Formula & Space group & System & Method & Remark & EA [eV] \\
\hline
barium copper sulfur fluoride (100) & P4/nmm & slab thickness = 8.1 Å & PBEsol & - & 1.87 \\
V$_2$Sn$_3$S$_{10}$ & C2/m & two-dimensional (2D) nanosheet, 2L & HSE06+D3(BJ) & doubtful: the cells may be in different spin or electronic states, so their differences needn't come from the stated change & 6.22 \\
InSbSTe$_2$ & Pm & two-dimensional (2D) nanosheet, 2L & rVV10 & doubtful & 5.42 \\
K2CdSiTe4 & - & (100) film, about 13 Å thick (on the ordered crystal's own axes), with Se for the outermost Te & TASK & - & 2.87 \\
BaAl2Te4 & P4/nbm & (100) surface, 16.9 Å film & HSE06 & - & 3.46 \\
WMoS2Se2 & C2/m & sheet, 1 layer & HSEsol & doubtful & 3.42 \\
Ga$_2$AlB$_2$P$_5$ (010) & Cm & slab thickness = 5.3 Å & r2SCAN+D4 & - & 5.30 \\
bismuth selenobromide & P6$_3$mc & two-dimensional (2D) nanosheet, 1L & PBEsol+D3(BJ) & doubtful & 4.76 \\